Task: estimate the r2SCAN+rVV10 result for the etch step (*O)2SiF2 + H2(g) → (*O)SiHF2 + *OH (H2 breaking the Si-O back bond) on α-quartz SiO2(0001) with 9.7 geminal silanols per nm² (1.44 nm² cell).
Answer: Si-H distance at the transition state (a bond that the reaction forms) 1.66 Å, O-H distance at the transition state (a bond that the reaction forms) 1.26 Å, H-H distance at the transition state (a bond that the reaction breaks) 1.00 Å, Si-O distance at the transition state (a bond that the reaction breaks) 1.82 Å and lower bound on the transition state's imaginary frequency 1205 cm-1

Q: What does r2SCAN + T-matrix give for W on C's site in 3C-SiC (F-43m) (charge +2, W relaxed off the site) (remark: not checked against measurements; the defect's scattering is probably a little low; a weak resonance can come from the cell's size)?
A: The resonant phonon-scattering frequency is 3.6 THz.

Task: estimate the ωB97M-V without VV10//ωB97X-D3(BJ) result for gaseous SbCl2(SH) (name: dichloro(sulfanyl)antimony).
Answer: dipole moment 1.80 D

Task: estimate the one-shot HSE06 on r2SCAN+rVV10 orbitals and geometries result for an isolated slab with 5 metal-atom layers built from bulk P42/nmc ZrO₂ in the (101) orientation (indexed on a 3.6 × 3.6 × 5.2 Å cell, with 2 H2O taken up on each face per 45 Å² cell) (remark: not checked against measurements).
Answer: energy relative to the bulk monoclinic (P21/c) phase and free H2O at 0 K 181.4 meV per cation and energy of the crystal that it was cut from relative to the bulk monoclinic (P21/c) phase 96.6 meV per cation

Task: estimate the HSE06 result for manganese on the yttrium site in cubic yttrium oxide (ground-state configuration in each charge state) (remark: not checked against measurements).
Answer: relaxation volume (charge -1, Fermi level at the valence band top) -2.5 Å³ and relaxation volume (charge -1, Fermi level at the conduction band bottom) -7.2 Å³

Task: estimate the LAK on r2SCAN geometries result for an O atom (bonded to 2 Ga and 2 Zn; 3.29 Å from the defect) at interstitial H (charge -1; as a hydroxyl; nearest metals Zn at 2.5 Å, In at 2.6 Å, Ga at 2.6 Å, Zn at 2.6 Å and Zn at 2.7 Å) in amorphous 2:1:2 indium-gallium-zinc oxide (remark: such values missed their lab check; a learned potential made the glass; it may ionize in a larger cell; metals trap two of the electrons, and in HSE06 such forms are almost never as stable as charge +1).
Answer: quadrupole coupling C_Q of ¹⁷O 3.85 MHz

Task: estimate the r2SCAN+rVV10 result for Hf(NMe2)4 adsorbed on a free monolayer of MoS2, with one top S in 16 missing (coverage 0.72 per nm², intact) (remark: the gap nearly closes, so it's sensitive to the cell and method).
Answer: shortest nonbonded distance from adsorbate Hf to surface S 3.84 Å and largest change in Hf-N bond length on adsorption 0.014 Å

Q: What does r2SCAN+rVV10 give for the band of the Ga-O stretch of OH bonded to Ga (mixed with the antisymmetric Ga-N stretch of NH bonded to three Ga; skeletal bend at NH bonded to three Ga; 6 modes per cell) on OH/H-terminated GaN(101̄0) (one OH on each surface Ga, one H on each surface N) (1.0 nm² cell)?
A: The harmonic wavenumber of the band's lowest mode is 618 cm-1 and the harmonic wavenumber of the band's highest mode is 648 cm-1.

Task: estimate the r2SCAN+rVV10 result for a free-standing (010) film of 6 cation layers cut from monoclinic (P21/c) HfO2 (with 4 H2O taken up on each face per 26 Å² cell) (remark: not checked against measurements).
Answer: mean Bader charge of H2O bound to no cations (at the surface) -0.01 e

Task: estimate the PBEsol + Boltzmann transport with a constant relaxation time result for V₂GeC MAX phase (r2SCAN structure) (remark: the same calculation in r2SCAN missed its lab check on Hall coefficients for a constant mean free path; the mean Hall coefficient's sign depends on the scattering that is assumed).
Answer: ordinary weak-field Hall coefficient at 295 K (negative if electron-like) (field along a) -1.21 ×10⁻¹⁰ m³/C, ordinary weak-field Hall coefficient at 295 K (negative if electron-like) (field along c) -0.221 ×10⁻¹⁰ m³/C and ordinary weak-field Hall coefficient at 295 K (negative if electron-like) (averaged over directions) -0.883 ×10⁻¹⁰ m³/C

Task: estimate the ωB97M-V//ωB97X-D3(BJ) result for the gas-phase dissociation ZnMe(tBu)⁻ → ZnMe⁻ + tBu (remark: not checked against measurements; more diffuse functions might bind the anion more; the ion is at best metastable).
Answer: dissociation energy at 0 K 1.33 eV

Task: estimate the HISS result for an O vacancy with added N near the interface of amorphous SiO2 on amorphous InGaZnO4 (model 2) (6.6 Å into the amorphous InGaZnO4 from interface 1) (remark: one site in one model; a metastable level in HSE06; includes a wider rearrangement of the stack; an unsure charge correction; the same calculation in HSE06 missed its lab check).
Answer: transition level above valence band of amorphous InGaZnO4 (+3/+2) 1.99 eV

Task: estimate the rev-vdW-DF2 result for NH₂/Rh(111) with 1.3 acac nm⁻² preadsorbed (1.57 nm² cell, acac: acetylacetonate) (remark: this method missed its lab check on clean surfaces).
Answer: formation energy (against NH3(g) and H2(g)) -0.51 eV

Q: What does LDA give for an antiparallel bilayer of PtS2 in AbC AcB stacking (under a vertical pressure of 2 GPa, sites lettered from the bottom, anions in capitals) (remark: not checked against measurements)?
A: The interlayer spacing between the facing atomic planes is 2.456 Å, the electrostatic potential step (vacuum above minus below) is 167.0 mV, the interlayer shear mode of rigid layers is 27.7 cm-1, the interlayer breathing mode of rigid layers is 45.4 cm-1 and the mean electrostatic potential at the upper layer's atoms minus the lower's is 154.7 mV.

Q: What does r2SCAN give for boron on the oxygen site (B_O) in alpha-quartz GeO₂?
A: The Bader charge of the B atom (defect charge +3) is 2.42 e, the Bader charge of the B atom (defect charge +1) is 2.41 e and the Bader charge of the B atom (defect charge -1) is 0.87 e.

Task: estimate the r2SCAN result for an O atom (bonded to 2 Ga and 1 Zn; 2.87 Å from the defect) at an O vacancy holding two H (charge +2; as one H on metal and a hydroxyl; the missing O was bonded to 1 In, 1 Ga and 2 Zn; nearest metals Ga at 1.7 Å, Zn at 2.1 Å, Zn at 2.3 Å, In at 2.8 Å and Ga at 3.5 Å) in amorphous In-Ga-Zn oxide (In:Ga:Zn = 1:3:2) (remark: such values missed their lab check; a learned potential made the glass).
Answer: quadrupole coupling C_Q of ¹⁷O 4.08 MHz and field-gradient asymmetry η 0.22